DFT results

When an ordered monolayer of the aminosilane C10H16F9NSi (O-H* + R-SiMe2(NMe2) → O-SiMe2R* + HNMe2, R = 1H,1H,2H,2H-perfluorohexyl) on α-Al2O3(0001) hydroxylated to 15.3 bridge-bonded OH per nm² (molecules packed at 3.41 per nm², 2 to a cell) is calculated with rev-vdW-DF2 (remark: this kind of calculation missed its lab check), the monolayer height, measured from the uncoated surface's highest atom to the molecules' highest atom with H omitted is 10.4 angstrom.